Formula & Space group & Case & Method & Remark & Result \\
\hline
zinc-blende Si$_{0.5}$Ge$_{0.5}$ & - & vacancy-C pair (V$_{\mathrm{Si}}$–C$_{\mathrm{Si}}$), an ordered alloy, charge -1, Cs symmetry, local vibrational mode: the 2nd highest of 3 & RPBE at r2SCAN's lattice & the ground state's spin is unsure; the cell may be too small & harmonic frequency calculated in the 64-atom host supercell with one k-point 515 cm-1 \\
sapphire (alumina) & - & vacancy-Y pair (V$_{\mathrm{O}}$–Y$_{\mathrm{Al}}$), charge +1, spin 1/2, about C1 symmetry, nucleus: Al with 5 O at 1.82 to 1.95 Å, with the most spin & PBEsol on HSE06 geometries & the isotropic part lacks core polarization & a$_{iso}$(²⁷Al) 188 MHz; axial part b of the aluminum-27 hyperfine interaction (A∥ = A$_{iso}$ + 2b) 15.7 MHz \\
post-reaction complex of the ligand exchange Nb(CH$_3$)$_2$Cl$_3$ + Al(CH$_3$)$_3$ → Nb(CH$_3$)$_3$Cl$_2$ + Al(CH$_3$)$_2$Cl in the gas phase & - & spin-zero state & ωB97X-D3(BJ) & - & entropy minus the summed entropies of the isolated reactants, all at 1 bar and 298 K -192.0 J/(mol K); r(Cl–Al) for the extra bond linking the two reactants 2.30 angstrom; Mayer bond order of the additional Cl–Al bond between the two reactants 0.58; Σq_Hirshfeld (atoms of reactant 1) 0.09 e \\
PbZrO3 & Pbam & As on O's site, on the 4e site with 2 Zr + 2 Pb neighbours at a mean 2.33 Å & r2SCAN meta-GGA & this charge state isn't settled & d$_{NN}$(As–Zr) at q = -1 2.54 angstrom; distance of the As atom from the lattice site, charge -1 0.04 angstrom \\
HfCl$_4$ + (CH$_3$)$_3$CNH$_2$ → Hf((CH$_3$)$_3$CNH)Cl$_3$ + HCl (protonolysis, gas phase) & - & - & ωB97X-D3(BJ) & - & 298 K reaction entropy at 1 bar -10.3 J/(mol K); reaction zero-point energy change ΔE$_{ZPE}$ -13.9 kJ/mol \\
adsorbate-free Si(001)-(2x1) & - & band of the twist of GeH2 bonded to two Ge (one mode per cell) at the reacting site after the step Ge2H6(g) → Ge2H5* + H* (at the two atoms of one dimer (bare Si and bare Ge)), simulation cell of 2.4 nm² & r2SCAN+rVV10 & not checked against measurements; the product may have lower forms & infrared intensity per cell for polarization perpendicular to the surface 0.3 km/mol \\
amorphous In-Ga-Zn oxide (In:Ga:Zn = 2:1:3) & - & O atom (neighbours Zn at 2.06 Å (which has 4 O), Zn at 2.13 Å (5 O), In at 2.14 Å (5 O), In at 2.16 Å (6 O)), defect-free, quenched sample 4, 1 eV broadening, energy scale calibrated to ZnO's measured peak & r2SCAN with a full core hole & not checked against measurements; a learned potential made the glass & O K-edge XANES peak height (absolute cross section, peak 1 of 3) 0.98 Mb; O K-edge XAS intensity at the top of peak 2 of 3 (as a cross section) 0.66 Mb; O K-edge XAS peak height (absolute cross section, 3rd of 3 peaks) 0.48 Mb \\
TiN(111), with a full layer of NH in the places of the next N & - & adsorbed product of the step N-H* + SiH2(NEt2)2 → N-SiH2(NEt2)* + HNEt2, coverage 1.08 per nm² & r2SCAN on r2SCAN+rVV10 geometries & an idealized termination; the product may have lower forms & work function with the adsorbate present 2.75 eV \\
Br-covered Si(001)-2×1 & - & neutral Al atom on Si's site, 2.36 nm² cell & rev-vdW-DF2//r2SCAN+rVV10 & r2SCAN+rVV10 missed its lab check & segregation energy from the ninth to the sixth atomic layer, negative if favourable -0.02 eV; segregation energy from the ninth atomic layer to the top atomic layer, with that site's Br released to the gas as ½ Br$_2$, negative if favourable 1.02 eV \\
Ni2Si & Pnma & randomly placed F atoms on Ni sites, 6.2 per 100 lattice sites, or 9% of the Ni sites & DFT (PBEsol) & many defects may have changed form on relaxing & root mean square deviation (RMSD) of atomic positions from the lattice sites 0.33 angstrom; largest principal strain against the perfect crystal at equal volume, in any cell, uncertain by up to 2 points 1.7 % \\
AlIr & Pm$\bar{3}$m & Cu substitutional on Ir (Cu$_{\mathrm{Ir}}$) & r2SCAN meta-GGA & not checked against measurements; the ideal crystal is unstable in this method; may not be converged with the cell's size & solution energy of Cu relative to bulk Cu and bulk Ir 1.28 eV \\
Ga-Zn-O in the amorphous phase (Ga:Zn at. ratio 1:2) & - & O atom (neighbours Ga at 1.86 Å (which has 4 O), Zn at 1.97 Å (4 O), Zn at 2.01 Å (4 O), Zn at 2.34 Å (4 O); 1.54 Å from the defect) at an O vacancy (charge +2; the missing O was bonded to 2 Ga and 2 Zn; nearest metals Zn at 1.6 Å, Zn at 2.1 Å, Ga at 2.4 Å, Ga at 2.9 Å and Zn at 3.1 Å) & r2SCAN with a full core hole & such values missed their lab check; a learned potential made the glass; includes a lasting rearrangement of the glass & change in oxygen K-edge X-ray absorption onset energy from that of the same atom without the defect 0.69 eV; O K-edge XAS centroid shift vs. the same atom in the defect-free structure -0.32 eV \\
an O vacancy with added H near the interface of orthorhombic Hf0.5Zr0.5O2(100) on amorphous SiO2 & - & 3.0 Å into the orthorhombic Hf0.5Zr0.5O2 from interface 1 & HSE06 hybrid DFT & one site in one model; a metastable level; the passivant doesn't stay bonded at the defect; a nearby site is lower; a lower state of another sort isn't counted; its depth differs with its charge; this method missed its lab check & ε(+3/+2) − E$_{VBM}$ (orthorhombic Hf$_{0.5}$Zr$_{0.5}$O$_2$) 4.49 eV \\
ferroelectric orthorhombic (Pca2_1) Hf$_{0.5}$Zr$_{0.5}$O$_2$(111) sandwiched between short-circuited Pt(111) electrodes & - & 6 cation planes thick, ordered alloy, fcc Pt strained to fit the film, abrupt single-domain model, polarization counted from cubic fluorite, with Al in place of all the outermost cations and 1/2 O removed for each outermost cation at its top interface, polarized toward the top interface, at the interface that the polarization points toward & r2SCAN+rVV10 & not checked against measurements; an electrode reconstructed; the film reconstructed here & interfacial O–Pt contact density (O in the film, Pt in the electrode) 4.4 per nm²; d$_{min}$(O_film–Pt_electrode) 2.00 angstrom; average contact length d$_{avg}$ from oxygen in the film to platinum in the electrode 2.09 angstrom; interfacial Al–Pt contact density (Al in the film, Pt in the electrode) 17.7 per nm²; d$_{min}$(Al_film–Pt_electrode) 2.44 angstrom; average contact length d$_{avg}$ from aluminum in the film to platinum in the electrode 2.86 angstrom \\
monoclinic zirconia & P2$_1$/c & N-Ge pair (N$_{\mathrm{O}}$–Ge$_{\mathrm{Zr}}$), charge +3, on the O site with 3 Zr at 2.05 to 2.16 Å, atom: N with 2 O at 1.40 to 1.45 Å, 1 Ge at 1.89 Å and 1 Zr at 2.50 Å, part of the defect & r2SCAN ΔSCF & such values missed their lab check & N 1s binding energy minus that of nitrogen substituting for oxygen in charge state -1 6.87 eV; initial-state N 1s binding-energy shift with respect to the N_O defect with charge -1 6.28 eV; core-hole screening contribution to the N 1s binding-energy shift with respect to substitutional N_O with charge -1 0.59 eV \\
In-Ga-O in the amorphous phase (In:Ga at. ratio 1:5) & - & In atom (with a share of the trapped electrons; neighbours O at 2.07, 2.18, 2.23 and 2.50 Å; nearest metal Ga at 2.60 Å; 3.67 Å from the defect) at interstitial H (charge -1; as a hydroxyl; nearest metals Ga at 2.6 Å, In at 2.7 Å, Ga at 2.8 Å, Ga at 2.9 Å and Ga at 3.2 Å) & LAK on r2SCAN geometries & such values missed their lab check, which had only other elements; a learned potential made the glass; metals trap two of the electrons, and in HSE06 such forms are almost never as stable as charge +1; includes a lasting rearrangement of the glass & ¹¹⁵In C_Q -411 MHz; asymmetry parameter of the nuclear quadrupole interaction 0.21 \\
ring fragment cyclo[CH$_2$CH$_2$CH$_2$CH$_2$CH$_2$] on Al-terminated D0_23-ZrAl$_3$(110) & - & - & RPBE//rev-vdW-DF2 & the same calculation in rev-vdW-DF2 missed its lab check & adsorption energy, with more negative values meaning stronger binding 0.15 eV; formation energy with CH$_4$(g) and H$_2$(g) as reference states 4.26 eV \\
N_O centre near the interface of Al$_2$O$_3$-capped Al$_{0.25}$Ga$_{0.75}$N(0001) & - & 2.9 Å deep in a-Al$_2$O$_3$ on N-face Al$_{0.25}$Ga$_{0.75}$N (000$\bar{1}$), interface 2, 3 Al neighbours & HSE06 hybrid DFT & one site in one model; this method missed its lab check & Fermi contact coupling of 17O at the atom carrying the most spin, charge state +3 -39.9 MHz \\
Ta(110) with a terrace Cl density of 4.9 per nm² & - & etch step *TaO + *Cl → TaOCl(g) (the Ta is an adatom, and takes Cl from the terrace), cell area 1.23 nm² & r2SCAN+rVV10 & other bonds change too; the open-shell product is less sure & ZPE(separated products) − ZPE(reactants) -0.03 eV \\
reaction MoCp2Cl2* + Al* → MoCp2Cl* + AlCl* on Mo(110) precovered with 14.3 Al per nm² & - & A = 1.75 nm² & optB88-vdW//rev-vdW-DF2 & the same calculation in rev-vdW-DF2 missed its lab check on clean surfaces' barriers; the barrier may be too high, as the path starts above the reactants' lowest state; a lower path, on which other bonds change too, may exist & transition-state energy relative to the separately adsorbed reactants 0.81 eV \\
Ir/Ag(100), single adatom at a close-packed step & - & - & transition-state theory on PBEsol with r2SCAN+rVV10's prefactor & the same calculation in r2SCAN+rVV10 missed its lab check on barriers; the adatom is metastable, as it's lower once it enters or rearranges the surface & step-down hop rate per path at 25 °C 5.7e-18 s⁻¹; step-down hop rate per path at 100 °C 5.7e-12 s⁻¹; step-down hop rate per path at 250 °C 4e-05 s⁻¹; step-down hop rate per path at 400 °C 0.25 s⁻¹ \\
gaseous MoH(GeH3)(CO)5 & - & - & ωB97X-D3(BJ) & a species has a lower, rearranged form & permanent electric dipole moment (μ) 1.11 D \\
reaction Co(tmeda)Cl2* → Co(tmeda)Cl* + Cl* on Si-terminated CoSi2(111) precovered with 6.1 Co per nm² & - & 1.49 nm² cell, tmeda: tetramethylethylenediamine & RPBE//rev-vdW-DF2 & an adsorbed state may be short-lived; the saddle has no imaginary mode on a rigid slab & E$_a$ from the adsorbed reactant 0.01 eV \\
bare β-Si3N4(0001) & - & C atom (bonded to O and W; one of 3 alike) of intact adsorbed W(CO)6, coverage 0.67 per nm² & r2SCAN on r2SCAN+rVV10 geometries & the surface is metastable, as it has a lower form & ground-state QTAIM charge of C 0.83 e; final-state Bader charge of C, including the core-hole charge 0.25 e; adsorbate Bader electron gain in the core-hole state (overstates charge transfer) 0.36 \\
dissociation of adsorbed cyclo[CCH$_2$CH$_2$CHCCHCH$_2$CH] into cyclo[CCHCH$_2$CHCCHCH$_2$CH]* and H* on Pt(111) & - & - & harmonic transition-state theory on RPBE//rev-vdW-DF2 & - & log10 of the forward rate constant in s⁻¹ at 200 °C 4.4; log10 of the forward rate constant in s⁻¹ at 300 °C 5.9; log10 of the forward rate constant in s⁻¹ at 400 °C 7.0; log10(k$_{rev}$/s⁻¹) at 300 °C, per site at unit coverages 5.4 \\
GaAs & F-43m & interstitial Li at the As core of the perfect 60° dislocation, Burgers vector 1/2⟨110⟩, line along ⟨110⟩, glide plane (111), core structure: glide set, with a 5/7 ring and a single period, one defect per 16.0 Å of line & r2SCAN meta-GGA & - & Li nearest-neighbour distance at the dislocation core (q = +1) 2.55 angstrom; Löwdin charge on Li at the dislocation core in charge state +1 0.73 e; separation between the most favourable binding site and the centre of the dislocation core in charge state +1 1.3 angstrom; excess Voronoi volume of its most stable site in the clean dislocation core, for charge state +1 5.5 % \\
CH$_3$CH(CH$_3$)O on Si/Ti-terminated Ti$_5$Si$_3$(0001) & - & - & r2SCAN+rVV10//rev-vdW-DF2 & the same calculation in rev-vdW-DF2 missed its lab check; run without spin, with rev-vdW-DF2's change with spin added; the program warned about an electronic state & E$_f$ [CH$_4$(g)/H$_2$O(g)/H$_2$(g) reference] -0.61 eV \\
B4 zinc oxide & - & Os substitutional on Zn (Os$_{\mathrm{Zn}}$), charge +1, spin 3/2, about Cs symmetry, nucleus: O with 3 Zn at 2.00 to 2.03 Å and 1 Os at 2.09 Å, 2.09 Å from the atom with the most spin & r2SCAN on HSE06 geometries & the ground state is unsure; in a test radical the isotropic part was over 25% off the all-electron value & isotropic part of the ¹⁷O hyperfine tensor -2.27 MHz; axial component of the ¹⁷O hyperfine tensor, (A∥ − A$_{iso}$)/2 -2.46 MHz \\
the reaction Ru(dmbd)(CO)3* → Ru(CO)3* + dmbd* on Ru(10-15) precovered with 11.8 H per nm² & - & 1.69 nm² cell, dmbd: 2,3-dimethylbutadiene & RPBE//rev-vdW-DF2 & the clean surface was searched harder than the layer; DFT didn't follow the whole path; it binds differently on the clean surface & change in transition-state energy from the clean surface, with both energies relative to the gas 2.67 eV \\
wurtzite AlN co-doped with Mg (8.33% of cation sites) and Si (8.33% of cation sites) & - & ε = -3% (biaxial), (0001) film, Al$_{40}$Mg$_4$Si$_4$N$_{48}$ SQS supercell, collective wurtzite-to-wurtzite inversion via the layered-hexagonal geometry & HSE06 on r2SCAN+rVV10 geometries & not checked against measurements & ferroelectric switching energy barrier 661.9 meV per formula unit \\
LaCl3(10-10) & - & reaction La(NMe2)2* + Cl* + HNMe2(g) → La(NMe2)3* + HCl(g) at a top La atom (originally bonded to 8 Cl), 1.96 nm² cell & HSE06-D3(BJ)//r2SCAN+rVV10 & not checked against measurements; a state may be metastable & ligand-uptake reaction energy 1.97 eV \\
clean GaN(10$\bar{1}$0) & - & surface N atom (bonded to 3 Ga, and to Sn of the adsorbate; 0.1 Å above the adsorbate-free surface's top heavy atom) beside intact adsorbed Sn(NMe2)4, adsorbed at a surface density of 1.01 × 10¹⁴ per cm² & r2SCAN+rVV10 & - & shortest N–Ga bond length 1.95 angstrom; largest bond length d(N–Ga) 1.96 angstrom; N–Sn bond length to the adsorbate 2.12 angstrom \\